{"compound": "perovskite terbium chromite", "system": "for T = 600 K", "method": "r2SCAN+U", "50% thermal conductivity accumulation frequency [1/cm]": 66, "90% thermal conductivity accumulation frequency [1/cm]": 258}
{"compound": "BiF₄", "space_group": "I4/mmm", "method": "r2SCAN+rVV10", "remark": "has imaginary modes", "phonon ω_min (imaginary modes negative) [1/cm]": -137, "high-frequency edge of the phonon DOS [1/cm]": 483, "highest long-wavelength LO phonon frequency ωLO [1/cm]": 478}
{"compound": "InOCl", "space_group": "Pmmn", "method": "r2SCAN+rVV10", "F_vib(50 K) [meV/atom]": 48, "F_vib(100 K) [meV/atom]": 45, "F_vib(200 K) [meV/atom]": 30, "F_vib(298 K) [meV/atom]": 6, "F_vib(600 K) [meV/atom]": -106, "F_vib(1000 K) [meV/atom]": -313}
{"compound": "GeSb4Se7", "space_group": "P-3m1", "method": "r2SCAN+rVV10", "remark": "has imaginary modes", "phonon ω_min (imaginary modes negative) [1/cm]": -34}